Calculated properties

europium manganese silicide (Eu5Mn2Si6) (R-3m) by PBE+U -> volume 25 Å³/atom
MnCoPd3Ni3 intermetallic (P-4m2) by SevenNet-l3i5 (machine-learned potential) -> bulk modulus 178 GPa